Calculated properties

L12 TaRh3 in Pm-3m, (111) surface; r2SCAN; surface formation energy 2.6 J/m2
Mo4W3Nb2 in No. 164, (01-12) surface plane; r2SCAN; surface formation energy 3.6 J/m2
MnSn7O16 in Immm, (110) surface; r2SCAN; surface formation energy 1.4 J/m2
Zn4Al in R-3m, (01-12) surface; r2SCAN; workfunction 4.2 eV